Calculated properties

1. Sn₃BiSbSe₆ (#149): PET-OMAD-S (machine-learned potential) G_Hill 18.26 GPa, Hill Young's modulus EH 47.76 GPa, highest Gamma-point phonon wavenumber of the calculated cell 168.2 cm^-1, ν_VRH 0.308, longitudinal sound velocity vl (polycrystalline) 3.250 km/s, transverse wave speed cT in a polycrystalline solid 1.712 km/s
2. CdPbPAs (#160): PET-OMAD-S (machine-learned potential) elastic modulus C44 9.43 GPa, ν_VRH 0.347, longitudinal sound velocity vl (polycrystalline) 3.288 km/s, transverse wave speed cT in a polycrystalline solid 1.591 km/s, elastic-constant Debye temperature TD 175.6 K
3. kesterite Cu₂ZnGeS₄, -3% biaxial strain in the (110) plane: HSE lowest q = 0 optical phonon frequency ν_opt (minus sign if imaginary) 67.93 cm^-1
4. AuNO3 (R-3c): optB88-vdW me* 0.80 m_e